When MoReSe₄ (P6̄m2, hexagonal) is calculated with revPBE, the net spin moment is 0.08 μ_B/atom.
We ran DFT-PBEsol on cubic TiC and found that its bulk modulus B is 268 GPa. In the lab, it shows a bulk modulus of 247 GPa (initial value from lattice parameter compression, shock-based marker pressure scale, high-pressure X-ray diffraction).